Ti-Ru-Ga compound TiRu3Ga2 (P4/mmm, no. 123) by r2SCAN => bulk modulus B 228 GPa
scandium germanide (ScGe) (Cmcm, no. 63) by r2SCAN => average Sc Bader charge 1.45 e, average Ge Bader charge -1.45 e
barium lanthanum titanium oxide (BaLa3Ti4O12) (P1, no. 1) by r2SCAN+U => effective mass of electrons 1.80 m₀
YHfCu4 (P4/mmm) by r2SCAN => (ρλ)_max (worst transport axis) 59.4 ×10⁻¹⁶ Ω m²
C12H14CoN4O6S2 (P21/c, no. 14) by r2SCAN+rVV10 => E_f -0.28 eV per atom
Sr5Mg4Ga (P4/mmm) by r2SCAN => hyperbolic window width 0.00 eV, average imaginary part of the interband relative permittivity (800–2500 nm) 20
Ti6MoZn5 (Cmmm) by r2SCAN => bare conduction-electron plasma energy E_p 2.47 eV, lowest principal unscreened plasma frequency 1.82 eV, lowest plasmon energy 15.45 eV, α_s (opaque sample) 45 %, visible transmittance T_vis at a film thickness of 10 nm 19 %, hyperbolic window width 0.00 eV
scandium hafnium selenide (ScHf4Se8) (R-3m, no. 166) by r2SCAN => n(Sc 3d) per atom summed over filled states 1.8, n(Hf 5d) per atom summed over filled states 2.9, n(Se 4p) per atom summed over filled states 4.5, centre of gravity of the occupied Se 4p states with respect to the Fermi energy -4.20 eV
Ti-Ag-Bi compound Ti6AgBi (Amm2, no. 38) by r2SCAN => volume scaling exponent of the magnetic moment 1.80, inverse volume compressibility 106 GPa
Ti4C3Sb (P63/mmc, no. 194) by r2SCAN => average volume per atom 12.4 Å^3/atom
NaNdFeWO6 (P21, no. 4) by r2SCAN+U => zz component of the W electric-field-gradient tensor in its principal axis system 14.7 ×10²¹ V/m², asymmetry parameter of the electric field gradient at W 0.11
TbPuPBr2 (P3m1) by r2SCAN+rVV10 => zz component of the P electric-field-gradient tensor in its principal axis system 0.04 ×10²¹ V/m²